Simulation summary

We ran HSE06+D3 on CSe2 in P42/mnm (at 0.5 GPa, started as P41212) and found that its relative enthalpy ΔH vs. the Cmce polymorph is 15.79 meV/atom.
When cubic carbon dioxide in Fm-3m (6 GPa) is calculated with RPA@r2SCAN, the relative enthalpy ΔH vs. the Cmce polymorph is 3628 meV/atom.